Simulation summary

Formula	Symmetry	Functional	Compression modulus [GPa]
La2SbSe	R-3m	PET-OMAD-S (machine-learned potential)	62
MgHgZn2Se4	P3m1	DFT-PBEsol	55
MoW2H3	Cmcm	DFT-PBEsol	304
BaZnGe	P-6m2	PET-OMat-S (machine-learned potential)	38
LaZnGa	P4/nmm	DFT-PBEsol	54
MnNi7	Fm-3m	MACE-MPA-0 (machine-learned potential)	198
CuHg2GaSe3S	P1	DFT-PBEsol	62
Y3InO	Pm-3m	MACE-MPA-0 (machine-learned potential)	71
Sr2ScAgF8	I4/mmm	DFT-PBEsol	83
ScCu2Ga3	P6/mmm	DFT-HSE06	100
MgYPdAu	F-43m	DFT-PBEsol	97
Sr2CuZn	R3m	rVV10	23